With HSE06+BSE, we obtain for akimotoite (magnesium metasilicate) an index of refraction n at a wavelength of 589 nm accounting for electron-hole attraction of 1.773. In the lab, MgSiO3 (clinoenstatite, P21/c) shows a refractive index of 1.654 (at 589 nm). Calculations on BaSiN2 (I-42d) with G0W0+BSE yield an index of refraction n at a wavelength of 589 nm accounting for electron-hole attraction of 2.498.